Computed values

The (110) surface of Au2GeBi2 in P-1 (7.7 Å film) was studied in HSE12s, where its theoretical band-gap energy equals 0.00 eV.

Within DFT (PBEsol), the ordered Hf0.5Zr0.5NbN2(11-20) surface in P3m1 (slab thickness = 7.6 Å) is found to have a N(E) within ~0.2 eV of EF of 0.694 states/eV per atom.

Manganese on the copper site (site 1 of 4) in Cu8Mg3Y in Cm (1 in every 24 substituted) was studied in BEEF-vdW (remark: doubtful: it includes the strain energy of another functional's geometry), where its substitution energy equals 0.63 eV.

Within HSE06 hybrid DFT, neutral ruthenium on the antimony site in CoMg2RuSb2 in C2/c (24-atom supercell, referenced to the pure elements) (remark: doubtful: it includes the strain energy of another functional's geometry) is found to have a formation energy E_f of 1.57 eV.

Within HSE06 hybrid DFT, Hg5Mn2 in P4/mbm is found to have a N(E) within ~0.4 eV of EF of 0.327 states/eV per atom, a spin polarization around the Fermi energy of -16.60 % and a largest on-site spin moment of 4.487 μB. As measured, it has an ordered moment of 4.5 μB (tetragonal, for Mn, 4.2 K).

Within r2SCAN meta-GGA, a neutral O vacancy (5-fold site) in CaZnO2 in Pnma (32-atom cell) (remark: doubtful: the result may have an error that comes from the set-up or the analysis) is found to have a mean outward NN displacement Δr around the defect of -0.231 Å.

the Mo4TaW3(010) surface in Immm (slab thickness = 6.7 Å) was studied in HSE06 hybrid DFT, where its theoretical band-gap energy equals 0.00 eV.

the ordered In0.6Ga0.4P(100) surface in I-4m2 (slab thickness = 8.0 Å) was studied in HSE06 hybrid DFT, where its surface energy σ equals 0.70 J/m^2.